When Tb vacancy in Tb3Cu3Sb4 (I-43d) is calculated with HSE06 (remark: 4f levels left out), the (0/−) defect level above the top of the valence band is 0.01 eV, the (0/−) defect level below the bottom of the conduction band is 0.56 eV, the (−/2−) defect level above the top of the valence band is 0.05 eV, the (−/2−) defect level below the bottom of the conduction band is 0.52 eV, the (2−/3−) defect level above the top of the valence band is 0.12 eV and the (2−/3−) defect level below the bottom of the conduction band is 0.46 eV. We ran r2SCAN on a tin–iron defect pair (Sn(Si)–Fe(i)) in diamond cubic Si (Fd-3m, cubic) and found that its (+/0) defect level above the top of the valence band is 0.28 eV. When nitrogen substituting for oxygen in tetragonal O12 Pb4 Ti3 Zr1 (I4mm, tetragonal) (Wyckoff position 8d at (0.25, 0, 0.82)) is calculated with DD-RSH-CAM (remark: further charges may be stable), the (+/−) defect level above the top of the valence band is 1.14 eV and the (+/−) defect level below the bottom of the conduction band is 2.76 eV. We ran DD-RSH-CAM on a magnesium-on-erbium antisite defect in spinel Er2MgSe4 (remark: further charges may be stable; 4f levels left out) and found that its (0/−) defect level above the top of the valence band is 0.40 eV and its (0/−) defect level below the bottom of the conduction band is 2.23 eV. We ran HSE06 on Se vacancy in Cs3B6H12Se4Br (P63mc) (remark: further charges may be stable) and found that its (+/0) defect level above the top of the valence band is 0.28 eV and its (+/0) defect level below the bottom of the conduction band is 5.34 eV. We ran r2SCAN+rVV10 with HSE06 band edges on In on Cd's site in Ag2CdGeTe2Se2 (C2) and found that its (+/0) defect level above the top of the valence band is 0.79 eV and its (+/0) defect level below the bottom of the conduction band is 0.01 eV. When a zirconium self-interstitial in baddeleyite (ZrO2) is calculated with r2SCAN with HSE06 band edges (remark: further charges may be stable), the (4+/3+) defect level above the top of the valence band is 2.86 eV, the (4+/3+) defect level below the bottom of the conduction band is 2.34 eV, the (3+/2+) defect level above the top of the valence band is 3.54 eV, the (3+/2+) defect level below the bottom of the conduction band is 1.67 eV, the (2+/+) defect level above the top of the valence band is 3.92 eV and the (2+/+) defect level below the bottom of the conduction band is 1.28 eV. When zirconium substituting for erbium in tetragonal Bi2 Cl1 Er1 O4 (P4/mmm, tetragonal) is calculated with HSE06 (remark: 4f levels left out), the (+/0) defect level above the top of the valence band is 2.45 eV and the (+/0) defect level below the bottom of the conduction band is 0.00 eV. When fluorine substituting for selenium in orthorhombic Mg5 S1 Se4 (Immm, orthorhombic) (4j, frac. coords. 0.5 0 0.3) is calculated with HSE06, the (+/0) defect level above the top of the valence band is 2.68 eV and the (+/0) defect level below the bottom of the conduction band is 0.01 eV. We ran HSE06 on a vacancy on the indium sublattice in monoclinic Ba1 In2 O4 (P2_1/c, monoclinic) (Wyckoff position 4e at (0.44, 0.25, 0.45)) and found that its (3+/2+) defect level above the top of the valence band is 0.42 eV, its (3+/2+) defect level below the bottom of the conduction band is 2.36 eV, its (2+/+) defect level above the top of the valence band is 0.65 eV, its (2+/+) defect level below the bottom of the conduction band is 2.13 eV, its (+/0) defect level above the top of the valence band is 1.08 eV and its (+/0) defect level below the bottom of the conduction band is 1.70 eV. We ran HSE06 on nitrogen substituting for tellurium in sphalerite-type CdTe and found that its (0/−) defect level above the top of the valence band is 0.07 eV and its (0/−) defect level below the bottom of the conduction band is 1.50 eV. In the lab, CdTe (F-43m) shows a defect level above the valence band of 56 meV (for N, acceptor, Te site, photoluminescence) and a defect level above the valence band of 56 meV (for N, acceptor, photoluminescence). We ran HSE06 on chlorine substituting for oxygen in antiperovskite Sr3SnO (Pm-3m, cubic) and found that its (+/0) defect level above the top of the valence band is 0.16 eV and its (+/0) defect level below the bottom of the conduction band is 0.00 eV. When selenium substituting for iodine in rhombohedral BiI3 (R-3, rhombohedral) is calculated with r2SCAN+rVV10 with HSE06 band edges, the (0/−) defect level above the top of the valence band is 1.02 eV and the (0/−) defect level below the bottom of the conduction band is 2.06 eV. We ran HSE06 on a vacancy on the silver sublattice in tetragonal Ag1 Al1 Cd2 S4 (I-42m, tetragonal) (remark: further charges may be stable) and found that its (+/−) defect level above the top of the valence band is 0.25 eV and its (+/−) defect level below the bottom of the conduction band is 2.22 eV. When a vacancy on the strontium sublattice in orthorhombic O5 Pd1 Sr2 Zn1 (Cmc2_1, orthorhombic) (Wyckoff position 4a (0, 0.1, 0)) is calculated with r2SCAN with HSE06 band edges (remark: further charges may be stable), the (2+/0) defect level above the top of the valence band is 0.15 eV, the (2+/0) defect level below the bottom of the conduction band is 1.76 eV, the (0/2−) defect level above the top of the valence band is 0.94 eV and the (0/2−) defect level below the bottom of the conduction band is 0.98 eV. We ran HSE06 on tungsten substituting for antimony in trigonal Mg4 O9 Sb2 (P-3c1, trigonal) (remark: further charges may be stable) and found that its (+/0) defect level above the top of the valence band is 4.00 eV and its (+/0) defect level below the bottom of the conduction band is 0.82 eV. When F on O's site next to La on Al's site in alpha-Al2O3 (R-3c) is calculated with HSE06 (remark: the host may rearrange around F_O–La_Al(+3)), the (3+/2+) defect level above the top of the valence band is 0.04 eV and the (3+/2+) defect level below the bottom of the conduction band is 8.07 eV. We ran HSE06 on Al on Si's site in KBaYSi2O7 (P21/c) (site 4e at 0.33 0.73 0.38) and found that its (+/0) defect level above the top of the valence band is 0.65 eV, its (+/0) defect level below the bottom of the conduction band is 5.83 eV, its (0/−) defect level above the top of the valence band is 0.91 eV and its (0/−) defect level below the bottom of the conduction band is 5.58 eV. We ran r2SCAN with HSE06 band edges on a silicon-on-magnesium antisite defect in tetragonal Ca1 Mg3 N4 Si1 (I4_1/a, tetragonal) (16f site, fractional coordinates 0.03, 0.09, 0.56) (remark: further charges may be stable) and found that its (2+/+) defect level above the top of the valence band is 3.20 eV, its (2+/+) defect level below the bottom of the conduction band is 0.50 eV, its (+/0) defect level above the top of the valence band is 3.49 eV and its (+/0) defect level below the bottom of the conduction band is 0.21 eV. We ran r2SCAN+rVV10 with HSE06 band edges on Er on Sr's site in Sr3AlSb3 (Cmce) (site 8f at 0 0.19 0.15) (remark: 4f levels left out) and found that its (+/0) defect level above the top of the valence band is 1.00 eV and its (+/0) defect level below the bottom of the conduction band is 0.02 eV. When hafnium substituting for lanthanum in tetragonal La1 P1 S4 (I4_1/acd, tetragonal) (Wyckoff position 8a (0, 0.25, 0.38)) is calculated with HSE06 (remark: further charges may be stable), the (+/−) defect level above the top of the valence band is 2.62 eV and the (+/−) defect level below the bottom of the conduction band is 0.91 eV. We ran r2SCAN with HSE06 band edges on a vacancy on the sulfur sublattice in orthorhombic Ba1 Cu6 Ge2 S8 (Pbcm, orthorhombic) (Wyckoff position 4d (0.42, 0.77, 0.25)) (remark: further charges may be stable) and found that its (0/2−) defect level above the top of the valence band is 1.83 eV and its (0/2−) defect level below the bottom of the conduction band is 0.26 eV. When a vacancy on the indium sublattice in orthorhombic Ga1 In1 N2 (Pmc2_1, orthorhombic) is calculated with HSE06, the (3+/2+) defect level above the top of the valence band is 0.74 eV, the (3+/2+) defect level below the bottom of the conduction band is 0.84 eV, the (0/−) defect level above the top of the valence band is 1.15 eV, the (0/−) defect level below the bottom of the conduction band is 0.44 eV, the (−/2−) defect level above the top of the valence band is 1.57 eV and the (−/2−) defect level below the bottom of the conduction band is 0.02 eV. When interstitial hydrogen in B-type Sc2O3 is calculated with HSE06, the (+/−) defect level above the top of the valence band is 3.80 eV and the (+/−) defect level below the bottom of the conduction band is 1.42 eV.